According to optB88-vdW, the ordered In₀.₅Al₀.₅S(100) surface (C2) (20.0 Å thick film) has a calculated bandgap of 1.25 eV.